First-principles data

compound	space group	case	method	remark	substitutional energy [eV]
orthorhombic SrHfO3	Pnma	Mg_Hf center, 1 out of 8	WC	doubtful: it includes the strain energy of another functional's geometry	7.90
A15 Mo3Al	Pm-3n	Zr substituting for Al, 1 in 8	mBEEF	-	2.07